{"formula": "Ba2CuO2F", "sg": "R-3m, rhombohedral", "xc": "HSE06", "remark": "without LO-TO splitting", "highest zone-center phonon [cm⁻¹]": 635}
{"formula": "PbSnO3 (lead metastannate)", "sg": "R3m, rhombohedral", "xc": "r2SCAN", "lowest optical phonon at the zone centre (negative if imaginary) [cm⁻¹]": 69.19, "mean electronic relative permittivity": 5.212, "long-wavelength refractive index (mean over directions)": 2.283, "birefringence (extraordinary less ordinary index)": -0.021}
{"formula": "HfNbO4", "sg": "I-4m2, tetragonal", "case": "pressurized to 12 GPa", "xc": "vdW-DF3-opt2", "density of states within about 0.2 eV of the Fermi level [states/eV per atom]": 0.602}
{"formula": "PbMgCd2TeSSe2", "sg": "P1", "xc": "PBEsol+SOC", "remark": "doubtful: it includes the strain energy of another functional's geometry", "formation energy [eV per atom]": -0.57}
{"formula": "elpasolite CLYB", "xc": "r2SCAN", "volume [Å³ per atom]": 33.9}
{"formula": "TiNbSe4", "sg": "P-3m1, trigonal", "xc": "rVV10", "elastic constant C33 [GPa]": 50.16, "elastic constant C44 [GPa]": 14.27, "Poisson's ratio (Hill average)": 0.249}
{"formula": "La2Rh6BC", "sg": "Fm-3m, cubic", "xc": "r2SCAN", "density of states within about 0.2 eV of the Fermi level [states/eV per atom]": 0.504, "shear modulus (Hill average) [GPa]": 60.75, "Young's modulus (Hill average) [GPa]": 164.2, "elastic constant C11 [GPa]": 289.3, "elastic constant C12 [GPa]": 131.1, "elastic constant C44 [GPa]": 50.87}
{"formula": "Zr2InMg", "sg": "P4/mmm, tetragonal", "xc": "r2SCAN", "volume [Å³ per atom]": 22.2}
{"formula": "TaNb2SiC4", "sg": "P3m1, trigonal", "xc": "PET-OMat-S (machine-learned potential)", "lowest optical phonon at the zone centre (negative if imaginary) [cm⁻¹]": 53.09}
{"formula": "CaZrN2", "sg": "R-3m, rhombohedral", "case": "biaxial ε∥ = +1%, (0001) plane", "xc": "PET-OMat-S (machine-learned potential)", "energy relative to the unstrained cell [meV/atom]": 3.309, "mean in-plane stress, positive in tension [GPa]": 3.908}
{"formula": "LaPtSi", "sg": "I4_1md, tetragonal", "case": "biaxial ε∥ = -1.5%, (001) plane", "xc": "vdW-DF-cx", "remark": "doubtful", "energy relative to the unstrained cell [meV/atom]": 4.772}
{"formula": "AsTe2", "sg": "C2/m, monoclinic", "xc": "HSE06+D3(BJ)", "volume [Å³ per atom]": 27.0}
{"formula": "CrCu2ScN", "sg": "P4/mmm, tetragonal", "xc": "GAM", "density of states within about 0.4 eV of the Fermi level [states/eV per atom]": 0.747, "spin polarisation near the Fermi level [%]": 3.71}
{"formula": "Au3Al2", "sg": "I4/mmm", "xc": "PBEsol", "density of states within about 0.2 eV of the Fermi level [states/eV per atom]": 0.259, "Drude plasma energy (mean over directions) [eV]": 6.628, "Drude plasma energy (in the basal plane) [eV]": 7.512, "Drude plasma energy (along c) [eV]": 4.349, "resistivity times mean free path, ρλ (mean over directions) [10⁻¹⁶ Ω m²]": 12.58, "resistivity times mean free path, ρλ (in the basal plane) [10⁻¹⁶ Ω m²]": 9.943}
{"formula": "Ni2CuAl", "sg": "I4/mmm, tetragonal", "xc": "PBEsol", "remark": "without LO-TO splitting", "highest zone-center phonon [cm⁻¹]": 335}
{"formula": "NbCo2Si2", "sg": "I4/mmm, tetragonal", "xc": "HSE06", "calculated band gap [eV]": 0.00}
{"formula": "V2Cu2C", "sg": "R-3m, rhombohedral", "case": "using the V2Pd2C cell parameters", "xc": "PBEsol", "resistivity times mean free path, ρλ (along c) [10⁻¹⁶ Ω m²]": 12.94}
{"formula": "MgZn2SSe2", "sg": "I-4m2, tetragonal", "case": "biaxial ε∥ = +3%, (100) plane", "xc": "PET-OMAD-S (machine-learned potential)", "volume [Å³ per atom]": 23.3}
{"formula": "Mo3Ir", "sg": "Pm-3n, cubic", "case": "pressurized to 7.5 GPa", "xc": "HSEsol", "lowest optical phonon at the zone centre (negative if imaginary) [cm⁻¹]": 87.95}
{"formula": "Pd3TeSe", "sg": "R3, rhombohedral", "xc": "r2SCAN", "density of states within about 0.4 eV of the Fermi level [states/eV per atom]": 0.366, "highest zone-centre vibration of the computed cell [cm⁻¹]": 204.6, "energy of mixing from Pd3Te2 and Pd3Se2 in the R32 structure [meV/atom]": -1.751}
{"formula": "SnGeO4", "sg": "I-4m2", "case": "+2% biaxial strain in the (001) plane", "xc": "PBEsol", "remark": "doubtful: two programs disagree under PBEsol", "lattice thermal conductivity across the c axis at 300 K [W/(m K)]": 6.503}
{"formula": "wolframite-type scandium niobate", "sg": "P2/c, monoclinic", "case": "(001) biaxial strain, ε∥ = +3%, ε⊥ = 0", "xc": "r2SCAN", "remark": "without LO-TO splitting", "highest zone-center phonon [cm⁻¹]": 773}
{"formula": "MgCuIn", "sg": "I4mm, tetragonal", "xc": "r2SCAN", "density [g/cm³]": 6.224, "mean distance to the nearest neighbour [Å]": 2.797, "lattice constant a [Å]": 3.532, "lattice constant c [Å]": 8.671, "mean distance from the Cu site to its 14 nearest neighbours [Å]": 3.062}
{"formula": "KICl2 (potassium dichloroiodate)", "sg": "R-3m, rhombohedral", "xc": "LDA", "formation energy [eV per atom]": -1.33}